Calculated properties

Sb on Si's site in Si2N2O (space group Cmc21) (in its lowest form at each charge) was studied in HSE06 hybrid DFT (remark: not checked against measurements), where its V_rel (q = +1, EF = VBM) equals 7.1 Å^3, its relaxation volume in charge state +1 with the Fermi level at the conduction band minimum equals 16.3 Å^3, its strain derivative of the defect formation energy, dE_f/dε, for biaxial tension in the (001) plane, q = +1, EF at the VBM equals -108 meV/% and its first derivative of the defect formation energy with respect to tensile strain, [100] uniaxial stress, q = +1, Fermi level pinned at the top of the valence band equals -36 meV/%.

Zr-site Fe in m-zirconia (lowest-energy configuration for each charge state) was studied in DD-r2SCAN (remark: the spin is unsure; not checked against measurements), where its relaxation volume in charge state 0 equals -2.7 Å^3.

Within r2SCAN meta-GGA, the Cl interstitial in cubic diamond (carbon) (in the energetically most favorable arrangement on its migration route) (remark: this method missed its lab check) is found to have a V_rel (q = -1, EF = VBM) of 18.9 Å^3 and a relaxation volume in charge state -1 with the Fermi level at the conduction band minimum of 18.0 Å^3.

Within r2SCAN meta-GGA, Pt on Ga's site in wurtzite GaN (space group P63mc) (in its lowest form at each charge) (remark: not checked against measurements) is found to have a relaxation volume in charge state 0 of 6.2 Å^3, a formation energy sensitivity to equibiaxial tensile strain in the (001) plane for the defect with charge 0, ∂E_form/∂ε of -102 meV/% and a slope of defect formation energy vs. axial tensile strain, uniaxial stress in the [100] direction, q = 0 of -35 meV/%.

Within DFT (PBEsol), Mo-site Re in α-molybdenum disilicide (space group I4/mmm, No. 139) (remark: not checked against measurements) is found to have a trace of the relaxation volume tensor of -1.4 Å^3, a rate of change of formation energy with (001) in-plane biaxial tensile strain of -3 meV/% and a strain coefficient of the formation energy for uniaxial stress along [100], tension positive of -1 meV/%.

Au at a substitutional site in Mo (molybdenum) was studied in DFT (PBEsol) (remark: this method missed its lab check), where its trace of the relaxation volume tensor equals 1.5 Å^3, its rate of change of formation energy with (110) in-plane biaxial tensile strain equals -28 meV/% and its strain coefficient of the formation energy for uniaxial stress along [100], tension positive equals -13 meV/%.

A complex of Ti-site Pt and a Ti-site vacancy in TiN (titanium nitride) (in the energetically most favorable arrangement on its migration route) was studied in RPBE (remark: not checked against measurements), where its trace of the relaxation volume tensor equals 6.0 Å^3.

Within HSE06 hybrid DFT, the Be interstitial in Si (silicon) (lowest-energy configuration for each charge state) is found to have a V_rel (q = +2, EF = VBM) of 3.8 Å^3, a relaxation volume in charge state +2 with the Fermi level at the conduction band minimum of -1.9 Å^3, a strain derivative of the defect formation energy, dE_f/dε, for biaxial tension in the (001) plane, q = +2, EF at the VBM of -29 meV/% and a first derivative of the defect formation energy with respect to tensile strain, [110] uniaxial stress, q = +2, Fermi level pinned at the top of the valence band of -14 meV/%.